First-principles data

## Ba4SiGe3 (Cm)
r²SCAN results
shortest center-to-vertex distance in the Ge coordination polyhedron: 2.566 angstrom
maximum distance from Ge to its first-shell neighbors: 2.662 angstrom